Computed values

Calculations on B2Be2CaO6 in P-1 with r²SCAN, of the electrons alone, at long wavelengths yield a n of 1.669 and a birefringence of 0.063.
Calculations on 2H-LiNbSe2 in P63/mmc with r²SCAN, of the electrons alone, at long wavelengths yield a n of 3.570 and a birefringence of 1.223.
Calculations on Li2(BF4)F in I41/amd with r²SCAN, of the electrons alone, at long wavelengths yield a n of 1.359 and a birefringence of 0.010.
With r²SCAN, of the electrons alone, at long wavelengths, we obtain for BLiO2 in Pca2_1 a n of 1.611 and a birefringence of 0.085.